Calculated properties

When a neutral vanadium-on-indium antisite (site 1 of 2) in ZnIn₂VO₆ (space group P1) (30-site supercell) is calculated with DFT (PBEsol), the net spin magnetization integrated over the cell is 5 μ_B and the maximum spin magnetic moment on a single atom is 1.197 μ_B. We ran DFT (PBEsol) on Zn substituting for Ga in Mo4GaSe8 (space group F-43m) (1 in 4) and found that its substitution energy E_sub is 0.33 eV. We ran hybrid DFT (HSE06) on Al₂S₃ (space group R3̄) and found that its a is 5.989 Å and its c lattice constant is 17.00 Å. We ran PET-OMat-S (machine-learned potential) on Zn₂SnSiAs₄ (space group I4̄2m) and found that its heat of formation is -0.18 eV atom⁻¹.